Simulation summary

We ran r2SCAN+rVV10 on the etch step (*Ge)SiCl3 + Cl(g) → *Ge• + SiCl4(g) (Cl• breaking the last Si-Ge back bond, from the Si side; once the site has reacted with 2 Cl2; Ge in place of two of the site's Si neighbours) on (2×1)-reconstructed Si(100) carrying one Cl on every dimer atom (A = 1.18 nm² per surface cell) (remark: not checked against measurements; includes the strain of a crowded layer; without the halogen atom's spin-orbit coupling) and found that its adsorption energy before reaction (negative if bound) is -0.37 eV, its reaction energy (from the separated reactants to the separated products) is -4.49 eV and its reaction energy (from the separated reactants to the adsorbed products, before desorption) is -4.81 eV.

When the etch step (*O)SiF3 + H2O(g) → *OH + SiF3(OH)(g) (H2O breaking the last Si-O back bond; once the site has reacted with 1 HF) on amorphous SiO2 slab with an areal density of 4.1 OH per nm² (initial bond lengths at one Si site: Si–F 1.56, 1.57, 1.57 Å, Si–O 1.59 Å, cell area 1.45 nm²) is calculated with r2SCAN+rVV10 (remark: not checked against measurements; one patch of a glass that a learned potential made; one site of one small amorphous model; the surface is metastable, as it has a lower form), the adsorption energy before reaction (negative if bound) is -0.81 eV, the reaction energy (from the separated reactants to the separated products) is 0.33 eV, the reaction energy (from the separated reactants to the separated products, at the best site found) is 0.20 eV, the reaction energy (from the separated reactants to the adsorbed products, before desorption) is -0.63 eV and the desorption energy of the gaseous product is 0.96 eV.

When the etch step (*Ge)2(*SiH)GeH + H2O(g) → (*Ge)2(*SiH)Ge(OH) + H2(g) (H2O replacing H) on Si0.5Ge0.5(100)(2×1) with one H per dimer atom (A = 1.22 nm² per surface cell) is calculated with RPBE//r2SCAN+rVV10 (remark: not checked against measurements; one random arrangement of the alloy), the adsorption energy before reaction (negative if bound) is 0.09 eV, the reaction energy (from the separated reactants to the separated products) is 0.11 eV, the reaction energy (from the separated reactants to the adsorbed products, before desorption) is 0.18 eV and the desorption energy of the gaseous product is -0.07 eV.

When the reaction BH3(g) → BH2* + H* (dissociative adsorption) at the two atoms of one dimer (bare Ge and bare Ge) on chlorine-passivated (2×1) reconstruction of the germanium (001) surface, outside the reaction site (lateral cell area of 2.56 nm²) is calculated with HSE06-D3(BJ)//r2SCAN+rVV10 (remark: not checked against measurements), the adsorption energy before reaction (negative if bound) is -1.45 eV.